1. MoO3 (#40), at the lattice parameters of CrO3: r2SCAN+D3(BJ) mean distance between the molybdenum site and the 4 closest atoms 1.777 Å
2. MoCrO6 (#6): PBE+D3(BJ) mean distance between the molybdenum site and the 4 closest atoms 1.795 Å
3. lanarkite-type Pb2MoO5: r²SCAN mean distance between the molybdenum site and the 4 closest atoms 1.774 Å